Calculated properties

[r²SCAN] Hf5Si3 (I4/mcm, No. 140): modulus of rigidity (G) = 62 GPa, Young's modulus = 163 GPa
[r2SCAN+U+rVV10] NiTcAsO7 (P-3, No. 147): modulus of rigidity (G) = 46 GPa, Young's modulus = 113 GPa